Q: What does r2SCAN meta-GGA give for Ti2MoAu [Fm-3m, cubic]?
A: The net spin moment is 0.00 Bohr magnetons per atom.

Q: What does HSE06 hybrid DFT give for Na2CoGaO4 [P21, monoclinic]?
A: The formation enthalpy is -1.69 eV per atom.

Task: estimate the r2SCAN meta-GGA result for MnGa3 [P42/mnm, tetragonal].
Answer: formation enthalpy -0.09 eV per atom

Task: estimate the OFR2 result for cubic Laves phase HfCr2.
Answer: formation enthalpy -0.06 eV per atom